## low quartz (O₂Si), chromium substitutional on silicon (Cr_Si)
r²SCAN with HSE06 band edges results
remark: less sure for a partly filled d or f shell; the host's gap may be too narrow; this method missed its lab check
transition level above valence band (+1/0): 2.13 eV
transition level below conduction band (+1/0): 5.67 eV
transition level above valence band (0/-1): 5.09 eV
transition level below conduction band (0/-1): 2.70 eV

## gaseous GeCl2(NMe2), name: dichloro(dimethylamido)germanium
ωB97M-V//ωB97X-D3(BJ) results
remark: not checked against measurements; spin-contaminated
vertical ionization energy: 8.29 eV

## Ca-doped wurtzite ZnO with Ca on 8.33% of cation sites, fully relaxed Zn₄₄Ca₄O₄₈ supercell, one special quasi-random structure
r²SCAN results
remark: not checked against measurements
static permittivity perpendicular to c (at fixed strain): 8.64
static permittivity along c (at fixed strain): 9.78

## amorphous InGaZnO_x (In/Ga/Zn molar ratio 1/2/1), O atom (neighbours Ga at 1.85 Å (which has 4 O), Ga at 1.86 Å (4 O), Ga at 1.88 Å (5 O); 2.97 Å from the defect) at an O vacancy holding one H (charge +1; as H on metal; the missing O was bonded to 3 Ga; nearest metals Ga at 1.9 Å, Ga at 2.3 Å, Ga at 2.3 Å, Zn at 2.5 Å and Ga at 3.4 Å)
LAK ΔSCF on r²SCAN geometries results
remark: not checked against measurements; a learned potential made the glass; without the cell's charged background, about 0.2 eV higher per unit of positive charge
core-level O 1s binding-energy shift (relative to its element's mean in the defect-free film): 0.36 eV

## a-In-Ga-Zn-O (In:Ga:Zn = 2:1:2) containing an O_i defect, charge -2, as an oxide ion, with O bonded to Zn at 1.96 Å, In at 2.14 Å, In at 2.20 Å, In at 2.32 Å
r²SCAN results
remark: a learned potential made the glass
highest harmonic wavenumber of the defect's atoms, with the host held: 506 cm-1
Bader charge of that O: -1.27 e

## free-standing monolayer GeSe (puckered)
r²SCAN+rVV10 results
remark: such values missed their lab check
valence band maximum relative to the vacuum level: -4.99 eV

## the gas-phase dissociative ionization e⁻ + GeCl4(py) → GeCl3(py)⁺ + Cl + 2 e⁻, py: pyridine
B2GP-PLYP-D3(BJ)//ωB97X-D3(BJ) results
remark: not checked against measurements
thermochemical threshold energy at 0 K: 9.02 eV

## complex formed between WOCl₄ and CH₃ prior to the gas-phase abstraction yielding WOCl₃ and CH₃Cl, spin multiplicity 2
r²SCAN-D4//ωB97X-D3(BJ) results
remark: not checked against measurements; strong spin-orbit coupling is left out
enthalpy at 298 K relative to the separated reactants: -19.3 kJ/mol